First-principles data

At the hybrid DFT (HSE06) level, F migration along O-Si⁴⁺-O in a-SiO2 (charge state -1, model E, site 37, Si-O-Si angles 121° and 139°) shows a formation energy relative to the atom in crystalline Si and a host with the same charge of -4.87 eV and an energy change in the hop of 0.612 eV.
According to r2SCAN (CP2K, relaxed), K hopping along Si³⁺-O-Si⁴⁺ at a Si(111)/SiO2 interface, model A (across 8: Si-O-Si 133°) at -2.4% strain with charge +1 has a formation energy relative to the atom in crystalline Si and a host with the same charge of -5.10 eV and a migration barrier of 0.0716 eV.
At the PET-MAD (a learned potential) level, O hopping along Si⁰-Si²⁺-NH(for O) at a Si(001)/SiO2 interface, model B (entry 9: Si-Si 2.33 Å, Si-O-Si 137°) at +2.0% strain with charge +1 shows a formation energy relative to the atom in crystalline Si and a host with the same charge of -0.926 eV and an energy change in the hop of 3.97 eV.
According to PET-MAD (a learned potential), a single H atom moving along the O–Si⁴⁺–O linkage around site no. 15 (θ(Si–O–Si) = 143°, 135°) at the model B Si(001)–SiO2 interface with -1.5% applied strain and a total charge of +1 has a formation energy relative to the atom in crystalline Si and a host with the same charge of 0.117 eV and an energy change in the hop of 0.0446 eV.
At the PET-MAD (a learned potential) level, boron diffusion via Si⁰-Si³⁺-O in Si(110)/SiO2 interface model E (entry 2, d(Si-Si) = 2.30 Å, ∠Si-O-Si = 121°) with a net charge of +1 shows a formation energy relative to the atom in crystalline Si and a host with the same charge of 2.34 eV and an energy change in the hop of 0.814 eV.
According to PET-MAD (a learned potential), a single Xe atom moving along the O–Si⁴⁺–O linkage around site no. 16 (θ(Si–O–Si) = 143°, 152°) at the model B Si(001)–SiO2 interface with +2.0% applied strain and a total charge of +1 has a formation energy relative to the atom in crystalline Si and a host with the same charge of -7.43 eV and a migration barrier of 2.20 eV.